formula & space group & system & theory & hole effective mass (harmonic mean over directions) [m0] \\
\hline
GeSi$_2$N$_4$ & No. 6 & - & GGA-PBE & 1.227 \\
Mg2Cd2ZnHgTe6 & C2 & -1% biaxial strain in the (100) plane & PBE+D3(BJ) & 0.176 \\